Relaxed structures from a DFT study of interstitial C near the interface of nitrided SiO2 on the polar faces of 4H-SiC

They can include metastable forms and reference structures, such as a clean host or a free molecule. Learned potentials proposed many of the starting structures, and made any amorphous part.

A periodic cell (C84H3N13O62Si122, charge +1, net moment 1 μB), relaxed in r2SCAN:
284
Lattice="11.0972 0 0 -0.4268 11.089 0 -0.4669 -0.38 26.8402" pbc="T T T"
C 7.963 0.704 0.561
C 2 2.078 0.708
C 0.17 7.967 0.722
C 10.099 2.945 0.814
C 6.312 6.534 0.763
N 4.983 1.39 0.926
C 1.187 5.075 0.87
C 3.318 7.32 0.933
N 8.356 8.798 0.902
N 5.391 9.577 0.888
N 2.432 10.264 0.937
N 10.521 10.982 0.91
N 7.073 3.62 0.977
N 4.173 4.298 0.967
N 9.23 5.837 1.015
Si 9.706 1.142 1.326
Si 5.025 7.875 1.338
Si 1.983 8.559 1.317
Si 10.022 9.305 1.328
Si 7.085 10.016 1.275
Si 1.557 0.335 1.363
Si 6.657 1.913 1.359
Si 3.736 2.603 1.362
Si 0.738 3.347 1.432
Si 8.751 4.146 1.446
Si 5.82 4.789 1.438
Si 2.926 5.538 1.411
Si 8.027 7.088 1.41
Si 4.119 10.768 1.369
Si -0.179 6.263 1.489
C 9.662 1.142 3.226
C 6.688 1.865 3.249
C 4.997 7.79 3.249
C 1.967 8.511 3.236
C 10.1 9.253 3.232
C 7.112 10.038 3.203
C 1.558 0.389 3.253
C 3.69 2.6 3.259
C 0.723 3.342 3.297
C 8.809 4.097 3.309
C 5.834 4.838 3.305
C 2.862 5.568 3.297
C -0.14 6.295 3.333
C 7.96 7.065 3.287
C 4.121 10.742 3.256
Si 6.255 0.147 3.885
Si 3.266 0.878 3.893
Si 0.279 1.613 3.889
Si 8.385 2.361 3.896
Si 5.404 3.098 3.9
Si 2.433 3.838 3.914
Si 10.526 4.568 3.93
Si 7.534 5.338 3.928
Si 4.563 6.072 3.913
Si 1.574 6.796 3.91
Si 9.669 7.546 3.915
Si 6.692 8.309 3.886
Si 3.689 9.015 3.873
Si 0.701 9.749 3.88
Si 8.816 10.498 3.862
C 6.255 0.142 5.788
C 3.269 0.877 5.79
C 0.279 1.611 5.782
C 8.39 2.355 5.79
C 5.41 3.097 5.791
C 2.426 3.837 5.801
C 10.528 4.572 5.809
C 7.536 5.329 5.809
C 4.559 6.066 5.801
C 1.568 6.796 5.802
C 9.668 7.541 5.801
C 6.681 8.289 5.79
C 3.689 9.009 5.782
C 0.706 9.742 5.78
C 8.815 10.486 5.767
Si 1.56 0.374 6.398
Si 9.669 1.115 6.397
Si 6.685 1.863 6.416
Si 3.706 2.603 6.409
Si 0.715 3.337 6.409
Si 8.812 4.087 6.407
Si 5.831 4.827 6.42
Si 2.855 5.566 6.414
Si -0.147 6.308 6.41
Si 7.96 7.053 6.424
Si 4.975 7.788 6.418
Si 1.987 8.518 6.421
Si 10.097 9.263 6.413
Si 7.109 10.005 6.413
Si 4.12 10.733 6.413
C 1.562 0.366 8.283
C 9.669 1.106 8.28
C 6.685 1.863 8.31
C 3.711 2.602 8.291
C 0.715 3.335 8.293
C 8.806 4.088 8.283
C 5.827 4.821 8.312
C 2.856 5.563 8.296
C -0.154 6.309 8.29
C 7.96 7.045 8.318
C 4.972 7.779 8.313
C 1.984 8.513 8.323
C 10.098 9.261 8.31
C 7.106 9.997 8.31
C 4.119 10.728 8.314
Si -0.138 -0.105 8.934
Si 7.966 0.63 8.935
Si 4.977 1.366 8.937
Si 2.013 2.077 8.887
Si 10.072 2.838 8.868
Si 7.11 3.592 8.933
Si 4.122 4.325 8.939
Si 1.142 5.093 8.885
Si 9.245 5.804 8.928
Si 6.25 6.547 8.941
Si 0.27 8.023 8.946
Si 8.391 8.773 8.939
Si 5.399 9.496 8.946
Si 3.267 7.28 8.951
Si 2.409 10.237 8.95
C 10.064 2.832 10.722
C -0.131 -0.101 10.848
C 7.968 0.631 10.838
C 4.972 1.362 10.838
C 2.022 2.062 10.754
C 7.116 3.594 10.832
C 4.123 4.321 10.848
C 1.142 5.1 10.75
C 9.246 5.797 10.832
C 6.252 6.541 10.841
C 8.393 8.776 10.839
C 3.258 7.269 10.864
C 0.258 8.015 10.861
C 5.394 9.482 10.852
C 2.403 10.229 10.868
Si 0.71 3.328 11.151
Si 9.687 1.14 11.441
Si 6.679 1.869 11.442
Si 8.842 4.06 11.436
Si 7.967 7.044 11.431
Si 1.567 0.388 11.503
Si 3.683 2.594 11.458
Si 5.837 4.816 11.466
Si 2.826 5.533 11.471
Si -0.147 6.27 11.467
Si 4.965 7.748 11.489
Si 1.963 8.498 11.476
Si 10.096 9.276 11.475
Si 7.1 9.997 11.456
Si 4.12 10.723 11.462
C 0.713 3.317 12.878
C 9.706 1.164 13.348
C 6.664 1.877 13.316
C 7.973 7.049 13.305
C 3.666 2.601 13.374
C 8.876 4.047 13.369
C 5.868 4.821 13.38
C 2.808 5.493 13.41
C -0.155 6.243 13.422
C 4.947 7.716 13.42
C 1.946 8.487 13.372
C 10.087 9.298 13.4
C 7.093 10.003 13.35
C 4.117 10.705 13.36
C 1.568 0.402 13.521
Si 6.239 0.152 13.948
Si 0.339 1.831 13.908
Si 8.384 2.351 13.934
Si 2.197 3.728 13.884
Si -0.396 4.373 13.893
Si 7.611 5.318 13.9
Si 9.654 7.565 13.943
Si 3.669 8.978 13.925
Si 3.314 0.879 14.014
Si 5.4 3.118 13.987
Si 4.528 5.954 14.05
Si 1.546 6.727 13.998
Si 6.676 8.259 13.974
Si 8.785 10.547 13.956
Si 0.685 9.728 14.079
C 0.733 3.306 15.199
O 7.808 5.45 15.533
H 6.697 8.249 15.457
O 3.626 0.956 15.639
O 8.376 2.177 15.576
O 3.465 8.918 15.559
O 8.555 10.715 15.606
N 6.292 0.393 15.695
O 4.516 5.666 15.698
N 9.49 7.723 15.685
N 5.364 3.095 15.754
N 1.586 6.769 15.787
N 0.692 9.36 15.863
Si 7.913 0.739 16.2
Si 5.05 1.452 16.288
H 0.724 3.259 16.291
Si 2.114 8.397 16.262
Si 8.891 6.269 16.386
O 10.261 5.343 16.532
Si 4.988 4.482 16.732
Si 10.426 8.717 16.715
Si 0.573 6.051 16.935
O 6.08 5.172 17.738
O 7.915 0.85 17.781
O 3.891 3.909 17.829
O 8.237 6.693 17.771
O -0.073 7.46 17.782
O 2.497 8.335 17.807
O 4.898 1.492 17.904
O 9.77 9.546 17.92
O 1.069 5.537 18.412
Si 6.853 6.338 18.536
Si 3.966 2.552 18.73
O 5.976 7.695 18.674
O 0.224 0.611 18.796
O 2.474 1.952 18.901
Si 7.585 0.379 19.28
Si 0.353 6.721 19.322
Si 2.445 8.84 19.326
O 2.02 10.39 19.333
O 5.972 10.354 19.317
Si 9.967 10.446 19.25
Si 1.674 0.723 19.527
Si 5.516 8.84 19.729
O 8.521 10.79 19.793
O 3.914 8.745 19.95
O 7.43 5.835 19.953
O 1.364 7.775 20.006
O 7.407 1.732 20.136
O 10.169 6.197 20.138
O 4.584 2.73 20.2
O -0.402 9.79 20.575
C 3.238 5.498 20.695
Si 8.779 5.517 20.78
O 4.32 5.799 20.792
O 8.9 3.897 20.871
O 1.371 0.868 21.122
O 6.187 8.464 21.137
Si 7.883 2.711 21.349
Si 5.092 2.575 21.723
Si 0.172 10.696 21.828
O 6.495 3.381 21.874
O 5.428 1.048 22.161
O 8.559 6.152 22.232
O 7.533 10.453 22.172
O 8.606 1.854 22.516
Si 6.558 9.218 22.504
O 10.477 0.067 22.749
O 3.918 3.065 22.699
O 1.241 9.961 22.787
Si 8.924 0.343 23.017
O 2.245 7.128 22.982
O 5.245 9.788 23.252
O 1.855 4.475 23.366
O 7.307 8.174 23.433
Si 5.25 0.228 23.55
Si 7.664 6.614 23.488
O 6.323 5.723 23.635
Si 1.384 5.955 23.762
O -0.201 6.128 23.812
O 3.689 0.254 23.892
Si 3.134 3.662 23.964
Si 1.995 10.397 24.161
Si 2.898 7.572 24.448
O 8.6 0.01 24.581
O 4.459 7.276 24.612
O 4.186 4.619 24.732
O 6.114 0.839 24.788
Si 5.222 5.85 24.81
O 8.51 6.515 24.838
O 2.52 9.056 24.883
O 2.521 2.584 24.994
O 1.458 0.148 25.129
O -0.126 2.158 25.206
Si 9.989 6.056 25.177
O 2.033 6.401 25.224
O 8.213 2.359 25.363
Si 7.57 0.85 25.536
O 9.9 4.465 25.491
Si 1.358 1.674 25.678
Si 9.671 2.903 25.843
O 6.031 5.928 26.192
O -0.43 7.176 26.161
H 0.751 4.705 26.621

A periodic cell (C84H3N13O62Si122, charge +1, net moment 1 μB), relaxed in r2SCAN:
284
Lattice="11.0972 0 0 -0.4268 11.089 0 -0.4669 -0.38 26.8402" pbc="T T T"
C 7.945 0.673 0.568
C 1.983 2.052 0.716
C 3.205 7.267 0.712
C 0.123 7.946 0.728
C 10.073 2.912 0.829
C 6.24 6.524 0.781
N 4.964 1.376 0.929
C 1.158 5.051 0.884
N 8.325 8.782 0.898
N 5.354 9.558 0.88
N 2.406 10.247 0.949
N 10.5 10.963 0.92
N 7.051 3.61 0.977
N 4.145 4.281 0.985
N 9.206 5.818 1.014
Si 9.683 1.117 1.34
Si 4.954 7.855 1.312
Si 1.933 8.549 1.334
Si 9.989 9.289 1.331
Si 7.054 9.996 1.276
Si 1.534 0.319 1.376
Si 6.641 1.897 1.351
Si 3.716 2.584 1.369
Si 0.714 3.322 1.436
Si 8.731 4.127 1.446
Si 2.889 5.503 1.449
Si 7.988 7.071 1.39
Si 4.095 10.757 1.37
Si 5.792 4.773 1.455
Si -0.205 6.245 1.5
C 9.645 1.129 3.237
C 6.675 1.857 3.246
C 4.939 7.779 3.219
C 1.947 8.499 3.235
C 10.079 9.242 3.234
C 7.088 10.026 3.2
C 1.541 0.379 3.262
C 3.675 2.591 3.266
C 0.708 3.331 3.303
C 8.794 4.089 3.311
C 5.816 4.827 3.316
C 2.841 5.561 3.312
C -0.161 6.286 3.34
C 7.931 7.054 3.273
C 4.103 10.736 3.258
Si 6.24 0.143 3.884
Si 3.252 0.872 3.899
Si 0.265 1.605 3.897
Si 8.371 2.354 3.899
Si 5.392 3.089 3.905
Si 2.418 3.827 3.923
Si 10.512 4.559 3.935
Si 7.519 5.33 3.928
Si 4.543 6.064 3.916
Si 1.553 6.789 3.918
Si 9.645 7.539 3.912
Si 6.656 8.298 3.866
Si 3.666 9.013 3.875
Si 0.682 9.74 3.884
Si 8.796 10.487 3.865
C 6.254 0.146 5.786
C 3.268 0.882 5.793
C 0.278 1.615 5.787
C 8.39 2.36 5.792
C 5.41 3.1 5.794
C 2.425 3.841 5.805
C 10.527 4.575 5.812
C 7.535 5.333 5.809
C 4.557 6.071 5.802
C 1.565 6.8 5.807
C 9.661 7.544 5.799
C 6.671 8.29 5.776
C 3.685 9.014 5.782
C 0.702 9.744 5.782
C 8.811 10.488 5.768
Si 1.561 0.38 6.4
Si 9.669 1.12 6.399
Si 6.687 1.869 6.417
Si 3.708 2.609 6.412
Si 0.716 3.344 6.413
Si 8.813 4.093 6.41
Si 5.832 4.833 6.422
Si 2.855 5.572 6.417
Si -0.15 6.313 6.412
Si 7.956 7.059 6.421
Si 4.973 7.794 6.419
Si 1.986 8.523 6.425
Si 10.094 9.267 6.414
Si 7.106 10.007 6.409
Si 4.121 10.74 6.413
C 1.576 0.383 8.282
C 9.683 1.121 8.28
C 6.701 1.879 8.308
C 3.726 2.621 8.291
C 0.73 3.355 8.295
C 8.822 4.106 8.285
C 5.843 4.838 8.313
C 2.872 5.579 8.298
C -0.14 6.326 8.292
C 7.974 7.062 8.317
C 4.987 7.795 8.314
C 1.998 8.529 8.325
C 10.111 9.276 8.311
C 7.12 10.011 8.306
C 4.135 10.745 8.311
Si -0.122 -0.088 8.933
Si 7.982 0.646 8.933
Si 4.994 1.387 8.932
Si 2.03 2.098 8.884
Si 10.09 2.856 8.868
Si 7.128 3.611 8.934
Si 4.142 4.345 8.943
Si 1.16 5.115 8.89
Si 9.263 5.824 8.932
Si 6.27 6.565 8.944
Si 0.286 8.041 8.949
Si 8.406 8.79 8.941
Si 5.417 9.514 8.944
Si 2.427 10.257 8.946
Si 3.285 7.298 8.952
C 2.053 2.095 10.747
C 10.098 2.86 10.721
C -0.101 -0.075 10.845
C 7.998 0.657 10.834
C 5.004 1.397 10.827
C 7.15 3.622 10.831
C 1.177 5.135 10.756
C 9.281 5.829 10.84
C 6.29 6.57 10.846
C 8.422 8.804 10.842
C 5.426 9.511 10.848
C 4.161 4.353 10.855
C 3.291 7.299 10.864
C 0.288 8.046 10.864
C 2.436 10.263 10.857
Si 0.744 3.361 11.149
Si 9.72 1.169 11.436
Si 6.712 1.898 11.436
Si 8.879 4.09 11.432
Si 8.005 7.075 11.446
Si 4.157 10.763 11.446
Si 1.601 0.423 11.491
Si 3.716 2.626 11.454
Si 5.881 4.847 11.476
Si 2.866 5.566 11.48
Si -0.109 6.305 11.482
Si 5.003 7.778 11.486
Si 1.999 8.535 11.466
Si 10.125 9.306 11.477
Si 7.131 10.027 11.46
C 0.762 3.361 12.875
C 9.749 1.202 13.341
C 6.709 1.915 13.308
C 8.029 7.093 13.326
C 4.168 10.762 13.334
C 3.711 2.643 13.366
C 8.932 4.084 13.353
C 5.937 4.862 13.398
C 2.867 5.536 13.428
C 4.998 7.757 13.414
C 1.998 8.545 13.354
C 10.127 9.341 13.406
C 7.135 10.043 13.356
C 1.614 0.452 13.49
C -0.093 6.291 13.453
Si 0.384 1.872 13.898
Si 8.431 2.395 13.915
Si 2.244 3.767 13.886
Si -0.342 4.412 13.894
Si 7.698 5.358 13.925
Si 3.729 9.04 13.884
Si 6.283 0.197 13.952
Si 3.359 0.922 14.001
Si 5.446 3.154 13.977
Si 1.624 6.798 14.007
Si 9.71 7.612 13.976
Si 6.724 8.3 13.983
Si 0.731 9.794 14.048
Si 8.825 10.593 13.96
Si 4.598 6 14.064
C 0.772 3.328 15.197
O 8.035 5.471 15.544
H 6.738 8.287 15.466
O 3.557 9.063 15.511
O 3.663 0.989 15.63
O 8.418 2.241 15.556
O 8.595 10.776 15.612
N 6.335 0.444 15.707
N 5.396 3.121 15.733
O 4.655 5.734 15.717
N 9.588 7.777 15.736
N 1.751 6.924 15.784
N 0.75 9.494 15.825
Si 7.956 0.813 16.198
Si 2.208 8.586 16.235
Si 5.077 1.496 16.295
H 0.757 3.282 16.287
Si 9.085 6.287 16.444
O 10.514 5.453 16.621
Si 5.109 4.512 16.717
Si -0.588 8.845 16.71
Si 0.792 6.222 16.972
O 6.324 5.017 17.681
O 0.194 7.695 17.75
O 7.984 0.999 17.777
O 3.994 4.04 17.833
O 2.64 8.694 17.765
O 4.905 1.579 17.911
O 8.456 6.569 17.874
O 9.797 9.62 17.936
O 1.396 5.833 18.45
Si 7.065 6.13 18.577
O 0.466 0.587 18.675
Si 4.008 2.684 18.732
O 6.129 7.449 18.661
O 2.481 2.175 18.864
O 6.411 10.111 19.079
Si 7.717 0.365 19.226
Si 10.116 10.55 19.232
Si 0.771 7.116 19.274
Si 2.79 9.15 19.292
Si 1.817 0.883 19.522
O 2.394 10.691 19.456
Si 5.83 8.705 19.628
O 9.177 0.03 19.814
O 4.249 8.884 19.841
O 7.545 5.563 20.005
O -0.616 6.874 20.045
O 1.767 8.097 20.03
O 7.126 1.471 20.228
O 4.548 2.824 20.235
O -0.263 9.907 20.562
C 10.356 5.77 20.843
O 8.765 3.459 21.039
O 6.461 8.316 21.044
O 1.4 1.038 21.091
Si 8.666 5.077 21.072
Si 7.66 2.367 21.481
O 0.429 5.498 21.501
Si 0.704 -0.255 21.819
Si 4.871 2.599 21.802
O 6.369 3.173 22.04
O 4.964 1.054 22.278
O 8.068 9.907 22.267
O 8.216 5.589 22.516
Si 6.754 8.999 22.465
O 8.29 1.413 22.607
O 3.711 3.3 22.661
O 1.375 10.076 22.722
O 10.615 0.21 22.796
O 5.509 9.87 22.978
Si 9.044 0.077 23.103
Si 0.826 5.661 23.094
O 1.993 6.728 23.422
O 7.062 7.844 23.501
Si 5.259 0.115 23.564
O 1.429 4.244 23.562
Si 7.405 6.295 23.689
O 6.025 5.471 23.773
O -0.491 6.15 23.846
Si 2.876 3.655 23.991
O 3.85 -0.21 24.236
Si 1.953 10.256 24.233
O 4.255 7.281 24.561
O 8.667 -0.177 24.672
O 6.183 0.747 24.742
O 3.777 4.688 24.832
Si 2.652 7.372 24.759
O 2.534 2.406 24.947
Si 4.918 5.822 24.873
O 2.049 8.829 24.941
O 8.281 6.327 25.038
O 1.417 0.071 25.142
O -0.133 2.095 25.228
O 8.242 2.251 25.337
Si 9.828 5.993 25.259
Si 7.609 0.745 25.526
O 9.884 4.392 25.52
Si 1.34 1.59 25.687
Si 9.665 2.834 25.857
O 5.796 5.898 26.213
O 2.378 6.587 26.16
O -0.494 7.125 26.169
H 0.731 4.691 26.634

A periodic cell (C84H3N13O62Si122), relaxed in r2SCAN:
284
Lattice="11.0972 0 0 -0.4268 11.089 0 -0.4669 -0.38 26.8402" pbc="T T T"
C 7.967 0.705 0.546
C 2.011 2.079 0.671
C 6.304 6.518 0.745
C 3.266 7.297 0.666
C 0.193 7.948 0.654
C 10.106 2.947 0.791
N 4.989 1.384 0.914
C 1.197 5.065 0.852
N 8.355 8.79 0.874
N 5.389 9.571 0.86
N 2.434 10.258 0.927
N 10.527 10.977 0.884
N 7.076 3.613 0.972
N 4.178 4.292 0.956
N 9.229 5.824 0.994
Si 1.562 0.336 1.335
Si 9.712 1.14 1.303
Si 6.664 1.907 1.35
Si 3.74 2.597 1.345
Si 5.004 7.859 1.274
Si 1.976 8.557 1.312
Si 10.03 9.291 1.274
Si 7.086 10.01 1.25
Si 0.746 3.34 1.41
Si 8.757 4.139 1.43
Si 5.823 4.781 1.434
Si 2.927 5.523 1.409
Si -0.177 6.254 1.448
Si 8.026 7.077 1.382
Si 4.123 10.763 1.353
C 1.565 0.386 3.232
C 9.67 1.136 3.208
C 6.695 1.858 3.24
C 3.697 2.595 3.246
C 4.976 7.777 3.192
C 1.978 8.5 3.214
C 10.112 9.24 3.194
C 7.115 10.03 3.18
C 4.128 10.737 3.242
C 0.732 3.337 3.28
C 8.816 4.09 3.296
C 5.839 4.83 3.3
C 2.868 5.569 3.281
C -0.135 6.291 3.302
C 7.961 7.057 3.263
Si 8.825 10.487 3.837
Si 6.263 0.141 3.874
Si 3.273 0.873 3.882
Si 0.288 1.608 3.876
Si 8.394 2.354 3.886
Si 5.411 3.091 3.894
Si 2.44 3.833 3.903
Si 10.534 4.564 3.914
Si 7.541 5.33 3.917
Si 4.567 6.066 3.9
Si 1.576 6.79 3.896
Si 9.674 7.54 3.893
Si 6.684 8.298 3.853
Si 3.695 9.009 3.856
Si 0.709 9.743 3.858
C 8.827 10.479 5.748
C 6.266 0.137 5.778
C 3.28 0.874 5.78
C 0.291 1.608 5.771
C 8.402 2.35 5.781
C 5.421 3.093 5.785
C 2.438 3.836 5.79
C 10.54 4.57 5.796
C 7.547 5.324 5.8
C 4.569 6.064 5.79
C 1.577 6.791 5.791
C 9.677 7.536 5.784
C 6.684 8.281 5.765
C 3.7 9.004 5.768
C 0.717 9.737 5.763
Si 1.573 0.37 6.393
Si 9.682 1.109 6.389
Si 6.697 1.859 6.412
Si 3.717 2.601 6.408
Si 0.727 3.336 6.403
Si 8.824 4.084 6.403
Si 5.841 4.824 6.418
Si 2.866 5.564 6.412
Si -0.137 6.304 6.406
Si 7.969 7.049 6.414
Si 4.984 7.784 6.414
Si 1.998 8.513 6.416
Si 10.109 9.257 6.404
Si 7.12 9.997 6.401
Si 4.131 10.729 6.408
C 1.579 0.362 8.278
C 9.685 1.102 8.271
C 6.7 1.861 8.305
C 3.727 2.603 8.29
C 0.732 3.336 8.287
C 8.823 4.088 8.279
C 5.842 4.821 8.311
C 2.872 5.561 8.295
C -0.137 6.307 8.287
C 7.976 7.043 8.311
C 4.987 7.776 8.31
C 2 8.509 8.32
C 10.115 9.257 8.303
C 7.122 9.992 8.299
C 4.133 10.725 8.309
Si -0.121 -0.109 8.934
Si 7.982 0.627 8.932
Si 4.991 1.364 8.94
Si 2.029 2.077 8.889
Si 10.09 2.836 8.867
Si 7.126 3.591 8.936
Si 1.159 5.094 8.894
Si 9.264 5.804 8.935
Si 6.268 6.546 8.947
Si 8.409 8.77 8.941
Si 5.415 9.493 8.947
Si 4.139 4.327 8.952
Si 3.283 7.278 8.961
Si 0.288 8.02 8.955
Si 2.425 10.232 8.957
C 10.087 2.832 10.718
C -0.11 -0.102 10.843
C 7.987 0.63 10.832
C 4.99 1.362 10.838
C 2.043 2.064 10.752
C 7.137 3.594 10.833
C 1.166 5.103 10.76
C 9.273 5.799 10.842
C 6.276 6.543 10.848
C 8.415 8.775 10.839
C 4.146 4.327 10.867
C 3.279 7.268 10.874
C 0.281 8.014 10.87
C 5.413 9.481 10.851
C 2.422 10.223 10.875
Si 0.732 3.33 11.161
Si 9.709 1.139 11.44
Si 6.699 1.869 11.445
Si 8.866 4.06 11.441
Si 1.589 0.39 11.509
Si 3.703 2.597 11.47
Si 5.868 4.82 11.49
Si 2.843 5.539 11.509
Si -0.117 6.273 11.504
Si 7.992 7.044 11.451
Si 4.986 7.75 11.505
Si 1.984 8.489 11.509
Si 10.119 9.276 11.488
Si 7.12 9.996 11.46
Si 4.139 10.721 11.472
C 0.739 3.323 12.887
C 9.728 1.164 13.339
C 6.686 1.878 13.316
C 8.006 7.053 13.321
C 7.114 10.004 13.349
C 3.692 2.606 13.382
C 8.906 4.042 13.358
C 5.915 4.829 13.411
C 4.972 7.72 13.432
C 1.97 8.476 13.403
C 10.118 9.306 13.403
C 4.139 10.705 13.366
C 1.594 0.411 13.505
C 2.828 5.5 13.46
C -0.119 6.246 13.469
Si 0.36 1.832 13.91
Si 8.41 2.352 13.93
Si 2.215 3.729 13.908
Si -0.372 4.375 13.912
Si 7.682 5.324 13.947
Si 6.26 0.154 13.955
Si 3.337 0.883 14.017
Si 5.428 3.123 13.999
Si 9.687 7.576 13.98
Si 6.705 8.26 13.986
Si 3.686 8.978 13.958
Si 8.809 10.548 13.954
Si 4.561 5.96 14.074
Si 1.571 6.724 14.146
Si 0.723 9.74 14.095
C 0.73 3.291 15.21
H 6.724 8.257 15.468
O 3.643 0.965 15.643
O 8.393 2.189 15.571
O 8.026 5.426 15.558
O 3.495 8.939 15.587
O 8.559 10.735 15.589
N 6.309 0.403 15.701
O 4.578 5.683 15.718
N 9.547 7.755 15.695
N 5.385 3.098 15.762
N 0.746 9.436 15.848
N 1.643 6.799 15.946
Si 7.932 0.752 16.203
Si 5.064 1.457 16.3
H 0.71 3.268 16.298
Si 2.142 8.45 16.344
Si 9.044 6.301 16.468
Si 5.037 4.492 16.744
Si -0.609 8.775 16.729
O 10.409 5.449 16.825
Si 0.645 6.282 17.327
O 6.159 5.157 17.725
O 7.936 0.876 17.783
O 3.942 3.933 17.848
O 8.253 6.781 17.763
O 0.047 7.729 17.799
O 9.728 9.695 17.829
O 4.911 1.502 17.917
O 2.585 8.477 17.881
Si 6.919 6.331 18.535
O 5.993 7.651 18.712
O 0.344 0.612 18.784
Si 4.02 2.585 18.76
O 1.188 5.718 18.781
O 2.531 2.012 19.001
Si 10.035 10.471 19.209
Si 7.66 0.396 19.291
O 6.09 10.328 19.333
Si 2.514 8.883 19.43
O 2.149 10.458 19.486
Si 1.742 0.754 19.594
O 9.055 -0.189 19.818
Si 5.596 8.828 19.754
O 7.502 5.773 19.927
O 4.009 8.776 20.018
O 7.431 1.74 20.154
O 4.681 2.798 20.21
O 1.511 7.87 20.225
O 10.214 6.186 20.28
Si 0.768 6.39 20.279
O -0.354 9.802 20.547
C 3.758 5.719 20.697
Si 8.829 5.5 20.81
O 8.964 3.873 20.925
O 1.353 0.907 21.175
O 4.765 5.831 21.185
O 6.288 8.427 21.151
Si 7.946 2.689 21.375
Si 5.163 2.579 21.734
Si 0.205 10.674 21.822
O 6.572 3.357 21.939
O 5.466 1.031 22.126
O 7.6 10.399 22.199
O 8.515 6.123 22.253
O 8.677 1.806 22.521
Si 6.603 9.181 22.529
O 4.001 3.049 22.729
Si 1.218 5.913 22.73
O 10.527 -0.016 22.799
O 1.295 9.928 22.762
Si 8.981 0.299 23.034
O 1.861 4.453 23.072
O 5.282 9.784 23.232
O 2.272 6.985 23.373
Si 5.281 0.22 23.516
Si 7.685 6.585 23.533
O 7.293 8.14 23.511
O 6.36 5.673 23.691
O -0.115 6.095 23.663
O 3.723 0.252 23.868
Si 3.078 3.727 23.853
Si 2.037 10.383 24.136
O 8.632 0.011 24.604
O 4.535 7.334 24.62
O 4.052 4.743 24.654
Si 2.936 7.537 24.737
O 6.137 0.84 24.761
Si 5.205 5.866 24.793
O 8.624 6.501 24.826
O 2.436 2.683 24.915
O 2.542 9.078 24.919
Si 10.135 6.038 25.047
O 1.505 0.168 25.088
O -0.154 2.097 25.186
O 8.213 2.382 25.351
O 9.997 4.456 25.434
Si 7.584 0.863 25.517
Si 1.36 1.689 25.624
Si 9.685 2.912 25.81
O 2.508 6.714 26.085
O -0.286 7.136 26.079
O 6.008 5.834 26.19
H 0.776 4.69 26.603
